Ta2NbC3 [C2/m], P substituting for C (site 2 of 2), 1 in 15 by DFT-PBEsol -> ΔE_sub 1.58 eV
ordered In0.5Al1.5O3 [R3], Zr at the Al position (site 1 of 3), 1 out of 12 by RPBE (remark: doubtful: it includes the strain energy of another functional's geometry) -> ΔE_sub 0.94 eV
calcium sulfide [R-3m], As at the S position, biaxial ε∥ = +1.2% on (111), doping level 1/16 by DFT-PBE -> ΔE_sub 3.38 eV
Ti3V2Si3 [P6_3/mcm], Cr at the vanadium position, 1 out of 8 by DFT-PBE (remark: doubtful: it includes the strain energy of another functional's geometry) -> ΔE_sub 0.40 eV